Simulation summary

## 4H-silicon carbide, Zn substituting for Si, 4H host, h site of the Si sublattice, +1 charge state, spin-3/2, near-C3v symmetry
PBEsol on HSE06 geometries results
total spin-up minus spin-down population of the C atoms: 2.57 electrons
total spin-up minus spin-down population of the Si atoms: 0.24 electrons
total spin-up minus spin-down population of the Zn atoms: 0.19 electrons

## beta-gallium(III) oxide, complex formed by F substituting for O and C substituting for O, q = 0, S = 1/2, 3-fold and 3-fold coordinated O sites with mean Ga–O distances of 1.91 and 1.87 Å, approximate C1 symmetry
HSE results
remark: this charge is never the stable one
total spin-up minus spin-down population of the C atoms: 0.81 electrons
total spin-up minus spin-down population of the F atoms: 0.01 electrons
total spin-up minus spin-down population of the Ga atoms: 0.03 electrons
total spin-up minus spin-down population of the O atoms: 0.15 electrons

## quartz (silicon dioxide) (P3221), C substituting for O, q = +1, S = 1/2, approximately C1 symmetry
HSE results
remark: this charge is never the stable one
total spin-up minus spin-down population of the C atoms: 0.72 electrons
total spin-up minus spin-down population of the O atoms: 0.22 electrons
total spin-up minus spin-down population of the Si atoms: 0.06 electrons

## beta-silicon nitride, C substituting for Si, q = -3, S = 1/2, approximately C1 symmetry
HSE results
remark: this charge is never the stable one
total spin-up minus spin-down population of the C atoms: 0.69 electrons
total spin-up minus spin-down population of the N atoms: 0.22 electrons
total spin-up minus spin-down population of the Si atoms: 0.09 electrons

## diamond cubic Si (Fd-3m), C on Si's site next to a vacancy of Si, charge +1, spin 1/2, about C3v symmetry
PBEsol on HSE06 geometries results
remark: sensitive to the k-mesh
total spin-up minus spin-down population of the C atoms: 0.31 electrons
total spin-up minus spin-down population of the Si atoms: 0.69 electrons

## Si2N2O (Cmc21), C on N's site next to C on N's site, charge +1, spin 1/2, about C1 symmetry
HSE results
remark: this charge is never the stable one
total spin-up minus spin-down population of the C atoms: 0.81 electrons
total spin-up minus spin-down population of the N atoms: 0.06 electrons
total spin-up minus spin-down population of the O atoms: 0.08 electrons
total spin-up minus spin-down population of the Si atoms: 0.04 electrons

## diamond (carbon), substitutional O, spin-1/2 defect with charge +1 in a roughly C_3v configuration
r2SCAN on HSE06 geometries results
total spin-up minus spin-down population of the C atoms: 0.92 electrons
total spin-up minus spin-down population of the O atoms: 0.08 electrons

## baddeleyite-type hafnia, C interstitial, q = -1, S = 1/2, approximately C1 symmetry
HSE results
remark: this charge is never the stable one
total spin-up minus spin-down population of the C atoms: 0.60 electrons
total spin-up minus spin-down population of the Hf atoms: 0.10 electrons
total spin-up minus spin-down population of the O atoms: 0.30 electrons

## bixbyite In2O3 (Ia-3), C on O's site next to a vacancy of O, charge +1, spin 1/2, about C1 symmetry
PBEsol on HSE06 geometries results
remark: this charge is never the stable one
total spin-up minus spin-down population of the C atoms: 0.66 electrons
total spin-up minus spin-down population of the In atoms: 0.06 electrons
total spin-up minus spin-down population of the O atoms: 0.28 electrons

## HfZrO4 (Pc), C on O's site, polar orthorhombic phase, Hf and Zr in alternate (001) planes, charge +1, spin 1/2, on the O site with 2 Hf and 2 Zr at a mean 2.19 Å, about C1 symmetry
r2SCAN on HSE06 geometries results
remark: this charge is never the stable one
total spin-up minus spin-down population of the C atoms: 0.64 electrons
total spin-up minus spin-down population of the Hf atoms: 0.10 electrons
total spin-up minus spin-down population of the O atoms: 0.26 electrons
total spin-up minus spin-down population of the Zr atoms: 0.00 electrons